Simulation summary

At the DFT (PBE) level, MnRu$_{15}$Al$_{4}$ (space group #123) shows a mean atomic volume of 13.8 Å^3/atom. According to DFT (PBEsol), CdZn$_{3}$S$_{2}$Se$_{2}$ (space group #160) (-1.2% isotropic strain within the (11$\bar{2}$0) plane) has a mean atomic volume of 21.8 Å^3/atom. At the MACE-MPA-0 (machine-learned potential) level, MgZn3F8 (space group Immm) shows a mean atomic volume of 12.1 Å^3/atom. At the optB88-vdW level, SiGe$_{2}$C (space group #115) (uniaxial [100] strain of +1%) shows a mean atomic volume of 17.2 Å^3/atom.